crystal	symmetry	case	functional	remark	substitutional energy [eV]
Cs4AgI3	Cmmm	Te substituting for I (site 2 of 2), 1 in 12	PBEsol	-	2.63
2H-NbSe₂	-	Zr dopant on a Nb site, 1/8 substitution	LDA	doubtful: it includes the strain energy of another functional's geometry	-0.59
orthorhombic Mg₃MoN₄	Pmn2₁, no. 31	Ga dopant on a Mg site (site 1 of 2), 1/12 substitution	optB88-vdW	doubtful: it includes the strain energy of another functional's geometry	2.61
monoclinic MoAl₄	Cm, no. 8	Ag dopant on a Mo site (11-fold site), 1/6 substitution	HSE06	-	1.61
cubic V₃Si	-	Ni dopant on a vanadium site, 1/24 substitution	optB88-vdW	doubtful: it includes the strain energy of another functional's geometry	-0.36
C15 NbCr₂	-	Na dopant on a Nb site, 1/8 substitution	PBEsol	-	3.68
La6IrCo	R-3	Ru substituting for Co, 1 in 4	PBEsol	-	-0.39
trigonal Rh₂Pt₇	P-31m, no. 162	Co dopant on a Pt site (next to 6 Pt and 6 Rh), 1/21 substitution	PBEsol	doubtful: the cells may be in different spin or electronic states, so their differences needn't come from the stated change	0.02